Calculated properties

Calculations on CaPb3 (#221) with r2SCAN meta-GGA yield a permittivity at 633 nm (ε1) of -27 and a permittivity at 633 nm (ε2) of 14.
Calculations on Ta2Nb3Mo2 (#12) with r2SCAN meta-GGA yield a permittivity at 633 nm (ε1) of -2.6 and a permittivity at 633 nm (ε2) of 23.